DFT results

Formula, Space group, System, Method, Remark, Result
"Si: silicon with 1 C, 1 O, 1 Si and 1 H added, structure 986045", -, -, our DFT code (PBEsol), -, E − E_start -1.81 eV
rubidium indium sulfide (Rb2In2S5), No. 15, -, r²SCAN+rVV10, -, calculated minimum direct band gap 2.72 eV
intermetallic Y5Ni2Pb, No. 59, -, r²SCAN, -, density ρ 6.20 g/cm3; decomposition energy (negative if stable) 81 meV per atom; crystal binding energy relative to isolated atoms 4.46 eV atom⁻¹; N(EF) 0.92 per eV per atom
sodium dysprosium chloride (Na2DyCl5), No. 14, temperature: 800, "PET-OMat corrected by r²SCAN+rVV10, by classical dynamics at 300 K", -, coefficient of linear thermal expansion (CLTE) at 300 K from MD simulations using a DFT-corrected machine-learning potential 39.3 10⁻⁶/K
actinium aluminum nitride (AcAlN2), No. 14, (100) slab, r²SCAN+rVV10, -, surface energy σ 1.22 J/m2
1.42-micron-thick AlGaAsP with 1E15/cm³ doping, -, -, VASP (mBJ), an upper limit, log10(J_tunnel) at VBR -20 A/cm²
intermetallic CaNi4Ga2, No. 136, -, r²SCAN, -, net magnetization 0.00 Bohr magnetons per atom
40 um 4H-SiC (dopant conc. 2E+15 cm-3), -, -, VASP (PBE), -, "breakdown voltage 4040 V; electron drift velocity under breakdown conditions 0.889 10⁷ cm/s; hole-initiated impact ionisation threshold (Eth,h) 3.27 eV"
neodymium iridium germanide (NdIrGe2), No. 71, (001) slab, RPBE, -, Ead of C using RPBE 2.43 eV; Ead of O using RPBE -1.25 eV; RPBE adsorption energy difference E_ads(C) − E_ads(O) 3.67 eV
cesium barium phosphide (CsBaP7), No. 11, -, HSE06, -, calculated band-gap energy 2.30 eV
defect chalcopyrite ZnGa2Te4, -, -, r²SCAN, -, net magnetization 0.00 Bohr magnetons per atom
NiH, Fm-3m, "(111) surface, no spin", r²SCAN+rVV10, -, electron work function 5.30 eV